Relaxed structures from a DFT study of the reaction SiH3* + H* → SiH4(g) (recombinative desorption) at two neighbouring top atoms (Ga-SiH3 and Ga-H) on otherwise H-covered GaN(0001)

They can include metastable forms and reference structures, such as a clean host or a free molecule. Learned potentials proposed many of the starting structures, and made any amorphous part.

A slab (B3F9Ga48H20N48Si), relaxed in r2SCAN+rVV10 with the first 45 atoms held:
129
Lattice="11.0051 0 0 -5.5026 9.5307 0 0 0 27.5" pbc="T T F"
F 3.091 1.156 6
F 8.459 2.099 6
F -0.544 3.099 6
F -2.412 4.332 6
F 2.956 5.276 6
F 4.958 6.276 6
F 3.091 7.509 6
F -2.546 8.453 6
F -0.544 9.453 6
B 3.668 0 6.457
B -1.834 3.177 6.457
B 3.668 6.354 6.457
H 9.171 0 6.987
H 0.917 1.588 6.987
H 6.42 1.588 6.987
H 3.668 3.177 6.987
H 0.917 4.765 6.987
H 6.42 4.765 6.987
H -1.834 6.354 6.987
H -4.585 7.942 6.987
H 0.917 7.942 6.987
N 3.668 0 7.997
N 9.171 0 7.997
N 0.917 1.588 7.997
N 6.42 1.588 7.997
N -1.834 3.177 7.997
N 3.668 3.177 7.997
N 0.917 4.765 7.997
N 6.42 4.765 7.997
N -1.834 6.354 7.997
N 3.668 6.354 7.997
N -4.585 7.942 7.997
N 0.917 7.942 7.997
Ga 1.834 0 8.635
Ga 7.337 0 8.635
Ga -0.917 1.588 8.635
Ga 4.586 1.588 8.635
Ga 1.834 3.177 8.635
Ga 7.337 3.177 8.635
Ga -0.917 4.765 8.635
Ga 4.585 4.765 8.635
Ga -3.668 6.354 8.635
Ga 1.834 6.354 8.635
Ga -0.917 7.942 8.635
Ga 4.585 7.942 8.635
N 1.829 -0.001 10.578
N -0.915 1.585 10.58
N 4.587 1.592 10.579
N 1.834 3.177 10.566
N 7.332 3.179 10.579
N -0.915 4.771 10.58
N 4.588 4.762 10.58
N -3.668 6.354 10.568
N 1.831 6.354 10.581
N -0.915 7.937 10.578
N 4.588 7.944 10.581
N 1.834 9.529 10.565
Ga 0.919 1.588 11.227
Ga 6.422 1.587 11.221
Ga -1.834 3.178 11.222
Ga 3.667 3.178 11.225
Ga 0.918 4.765 11.226
Ga 6.418 4.768 11.229
Ga -1.836 6.356 11.23
Ga 3.669 6.352 11.228
Ga -4.584 7.942 11.229
Ga 0.915 7.943 11.227
Ga -1.835 9.529 11.221
Ga 3.668 9.529 11.223
N 0.922 1.592 13.163
N 6.427 1.582 13.154
N -1.833 3.18 13.185
N 3.662 3.176 13.16
N 0.92 4.76 13.161
N 6.418 4.773 13.168
N -1.841 6.357 13.167
N 3.67 6.35 13.196
N -4.58 7.939 13.166
N 0.915 7.947 13.163
N -1.836 9.528 13.179
N 3.663 9.528 13.157
Ga 1.815 0.001 13.813
Ga 4.6 1.604 13.793
Ga 10.1 1.564 13.796
Ga 7.309 3.177 13.799
Ga 4.595 4.735 13.818
Ga -0.903 4.792 13.805
Ga 1.805 6.355 13.805
Ga -0.909 7.927 13.818
Ga 4.602 7.966 13.806
Ga 1.835 9.528 13.846
Ga 1.835 3.177 13.852
Ga -3.669 6.355 13.859
N 4.61 1.607 15.732
N 1.815 0.004 15.773
N 10.092 1.567 15.751
N 1.832 3.179 15.762
N 7.314 3.181 15.757
N 4.588 4.736 15.793
N -0.905 4.789 15.765
N 1.807 6.357 15.763
N 7.334 6.354 15.769
N -0.912 7.932 15.778
N 4.6 7.962 15.765
N 1.838 9.526 15.754
Ga -1.834 3.179 16.034
Ga 3.665 6.357 16.043
Ga 3.672 0.018 16.1
Ga 9.145 0 16.516
Ga 0.917 1.61 16.506
Ga 6.436 1.565 16.493
Ga 3.642 3.157 16.54
Ga 0.93 4.747 16.516
Ga 6.436 4.785 16.524
Ga -1.859 6.358 16.526
Ga -4.571 7.925 16.525
Ga 0.928 7.967 16.521
H 6.425 1.584 18.04
H 9.175 0.007 18.062
H 0.859 1.592 18.052
H 0.928 4.774 18.065
H 6.429 4.75 18.072
H -1.829 6.347 18.073
H -4.59 7.95 18.073
H 0.927 7.941 18.068
H 3.609 0.978 18.652
Si 3.636 2.482 18.846
H 2.442 2.848 19.644
H 4.856 2.795 19.625

A slab (B3F9Ga48H16N48), relaxed in r2SCAN+rVV10 with the first 45 atoms held:
124
Lattice="11.0051 0 0 -5.5026 9.5307 0 0 0 27.5" pbc="T T F"
F 3.091 1.156 6
F 8.459 2.099 6
F -0.544 3.099 6
F -2.412 4.332 6
F 2.956 5.276 6
F 4.958 6.276 6
F 3.091 7.509 6
F -2.546 8.453 6
F -0.544 9.453 6
B 3.668 0 6.457
B -1.834 3.177 6.457
B 3.668 6.354 6.457
H 9.171 0 6.987
H 0.917 1.588 6.987
H 6.42 1.588 6.987
H 3.668 3.177 6.987
H 0.917 4.765 6.987
H 6.42 4.765 6.987
H -1.834 6.354 6.987
H -4.585 7.942 6.987
H 0.917 7.942 6.987
N 3.668 0 7.997
N 9.171 0 7.997
N 0.917 1.588 7.997
N 6.42 1.588 7.997
N -1.834 3.177 7.997
N 3.668 3.177 7.997
N 0.917 4.765 7.997
N 6.42 4.765 7.997
N -1.834 6.354 7.997
N 3.668 6.354 7.997
N -4.585 7.942 7.997
N 0.917 7.942 7.997
Ga 1.834 0 8.635
Ga 7.337 0 8.635
Ga -0.917 1.588 8.635
Ga 4.586 1.588 8.635
Ga 1.834 3.177 8.635
Ga 7.337 3.177 8.635
Ga -0.917 4.765 8.635
Ga 4.585 4.765 8.635
Ga -3.668 6.354 8.635
Ga 1.834 6.354 8.635
Ga -0.917 7.942 8.635
Ga 4.585 7.942 8.635
N -0.916 1.585 10.579
N 4.589 1.594 10.58
N 1.836 3.176 10.571
N 7.335 3.176 10.581
N -0.919 4.771 10.58
N 4.588 4.761 10.587
N -3.665 6.354 10.565
N 1.827 6.358 10.581
N -0.914 7.936 10.573
N 4.587 7.947 10.579
N -3.675 9.528 10.573
N 1.833 9.529 10.566
Ga 9.168 0.001 11.227
Ga 0.916 1.581 11.223
Ga 6.423 1.586 11.226
Ga -1.832 3.177 11.228
Ga 3.67 3.172 11.231
Ga 0.913 4.769 11.216
Ga 6.428 4.768 11.221
Ga -1.833 6.361 11.237
Ga 3.665 6.359 11.218
Ga -4.584 7.94 11.227
Ga 0.91 7.947 11.237
Ga -1.835 9.524 11.215
N 9.166 0.001 13.164
N 0.92 1.581 13.159
N 6.43 1.578 13.161
N -1.83 3.178 13.195
N 3.666 3.169 13.192
N 0.91 4.769 13.154
N 6.432 4.771 13.162
N -1.838 6.368 13.172
N 3.662 6.362 13.187
N -4.579 7.933 13.156
N 0.907 7.955 13.172
N -1.836 9.522 13.156
Ga 4.606 1.546 13.796
Ga -0.9 1.56 13.815
Ga 1.797 3.176 13.798
Ga 7.312 3.171 13.81
Ga -0.913 4.801 13.81
Ga 4.612 4.768 13.759
Ga 1.793 6.364 13.804
Ga 4.61 7.974 13.802
Ga -3.664 9.517 13.83
Ga -3.661 6.361 13.86
Ga -0.924 7.95 13.868
Ga 1.837 9.526 13.863
N -3.689 9.502 15.742
N 7.34 0.003 15.774
N -0.897 1.567 15.785
N 4.619 1.579 15.754
N 1.816 3.19 15.755
N 7.324 3.182 15.768
N -0.897 4.789 15.769
N 4.603 4.769 15.776
N 7.336 6.345 15.77
N 1.801 6.355 15.761
N -0.92 7.949 15.794
N 4.593 7.962 15.757
Ga 3.647 6.381 16.039
Ga -1.82 3.18 16.052
Ga 3.662 3.151 16.053
Ga 3.63 0.004 16.514
Ga 0.966 1.552 16.537
Ga 6.445 1.571 16.525
Ga 0.917 4.77 16.528
Ga 6.465 4.788 16.532
Ga -1.848 6.381 16.528
Ga -4.57 7.927 16.516
Ga 0.898 7.976 16.529
Ga 3.644 9.526 16.529
H 6.425 1.629 18.072
H 6.375 4.732 18.076
H 0.961 4.755 18.075
H -1.841 6.296 18.074
H 0.969 7.915 18.075
H 6.369 7.904 18.063
H 3.683 9.514 18.077
